Computed values

w-aluminum nitride, defect pair of substitutional lithium on the aluminum site and substitutional calcium on the aluminum site, charge 0, spin 1/2, about C1 symmetry, nucleus: Ca with 5 N at 2.21 to 2.89 Å, part of the defect, 2.48 Å from the atom with the most spin | DD-PBE0 on HSE06 geometries (remark: the isotropic part lacks core polarization) | A_iso(⁴³Ca) -5.14 MHz | anisotropic ⁴³Ca hyperfine constant b (A∥ = a + 2b) -1.50 MHz